Calculated properties

rev-vdW-DF2 predicts that the band of the bend of OH bonded to Hf and Zn (the lower in wavenumber of 2 such; one mode per cell) at the reacting site after the step O-H* + ZnEt2 → O-ZnEt* + C2H6 on HfO2(-111) (monoclinic, hydroxylated, terminal OH 2.3/nm², bridging OH 2.3/nm²) (1.3 nm² cell) (remark: not checked against measurements; the product may have lower forms) has an IR intensity per cell with the field normal to the surface of 11 km/mol. DFT-PBEsol gives the band of the symmetric N-H stretch of hydrogen-bonded NH2 bonded to N (one mode per cell) at the reacting site after the step N-MoF5* + N2H4 → N-MoF4(NHNH2)* + HF (earlier: MoF6 binds at N-H and loses F as HF; one surface proton had also moved) on NH2/NH-terminated β-Si3N4(0001) (6.0 NH2 nm⁻², 6.0 NH nm⁻²) (1.5 nm² cell) (remark: not checked against measurements; the product may have lower forms) an IR intensity per cell with the field normal to the surface of 8.5 km/mol. r2SCAN+rVV10 gives the band of the bend of OH bonded to Si (mixed with the Si-O stretch of OH bonded to Si; motion of the slab's own bonds; the highest in wavenumber of 4 such; one mode per cell) at the reacting site after the step O-H* + O-MoCl4* → (O)2MoCl3* + HCl (earlier: MoCl5 binds at O-H and loses Cl as HCl) on amorphous SiO2 surface with 4.1 OH groups per nm² (1.5 nm² cell) (remark: not checked against measurements; one small patch, and a learned potential made the glass; the product may have lower forms) an IR intensity per cell with the field normal to the surface of 2.4 km/mol. DFT-PBEsol gives the band of the umbrella of CH3 bonded to N (mixed with the antisymmetric deformation of CH3 bonded to N; 3 modes per cell) at the reacting site after the step Si-H* + Hf(NEtMe)4 → Si-Hf(NEtMe)3* + HNEtMe on Si(111), with one H on each top Si atom (1.2 nm² cell) (remark: not checked against measurements; the product may have lower forms) an IR intensity per cell with the field normal to the surface of 3.2 km/mol. DFT-PBEsol predicts that the band of the in-plane vibration of H bonded to three Ru (the higher in wavenumber of 2 such; one mode per cell) at the reacting site before the step Et* + H* → C2H6 (earlier: C2H6 dissociates at a bond to H) on Ru(0001) with no preadsorbed species (1.0 nm² cell) (remark: not checked against measurements) has an IR intensity per cell with the field normal to the surface of 0.0 km/mol. rev-vdW-DF2 predicts that the band of the bend of GeH bonded to four Ge (2 modes per cell) at the reacting site after the step GeH3* → GeH* + H2(g) (at two bonded surface atoms (Ge-GeH3 and Ge-H)) on H-terminated Ge(110) (apart from the reaction site) (1.4 nm² cell) (remark: not checked against measurements; the product may have lower forms) has an IR intensity per cell with the field normal to the surface of 1.4 km/mol. rev-vdW-DF2 predicts that the band of the bend of CH bonded to three Si (2 modes per cell) at the reacting site after the step SiH4(g) → SiH3* + H* (at an atom of a step's edge and the lower terrace's nearest (bare Si and bare C); with very narrow terraces) on otherwise H-covered 4H-SiC(000-1) with bilayer steps (2.6 nm² cell) (remark: not checked against measurements; the product may have lower forms) has an IR intensity per cell with the field normal to the surface of 0.2 km/mol. r2SCAN+rVV10 predicts that the band of the C-H stretch of CH bonded to two C (the higher in wavenumber of 2 such; one mode per cell) at the reacting site after the step O-H* + Hf(MeCp)2Me(OMe) → O-Hf(MeCp)2(OMe)* + CH4 on hydroxylated α-Al2O3(0001), with 15.3 bridging OH per nm² (1.4 nm² cell) (remark: not checked against measurements; the product may have lower forms) has an IR intensity per cell with the field normal to the surface of 1.9 km/mol. rev-vdW-DF2 gives the band of the symmetric Mo-O stretch of O bonded to Mo and Zn (mixed with the skeletal bend at Zn bonded to four O; one mode per cell) at the reacting site after the step O-H* + MoO2Cl2 → O-MoO2Cl* + HCl on OH-terminated wurtzite ZnO(0001) (5.6 bridging OH nm⁻²) (1.1 nm² cell) (remark: not checked against measurements; the slab has an unscreened polarization field; the product may have lower forms) an IR intensity per cell with the field normal to the surface of 44 km/mol. HSE06-D3(BJ) gives the band of the N-H stretch of hydrogen-bonded NH bonded to Al and Hf (one mode per cell) at the reacting site after the step N-H* + HfCl4 → N-HfCl3* + HCl on NH2/H-terminated AlN(10-10) (one NH2 on each surface Al, one H on each surface N) (0.9 nm² cell) (remark: not checked against measurements; the product may have lower forms) an IR intensity per cell with the field normal to the surface of 11 km/mol.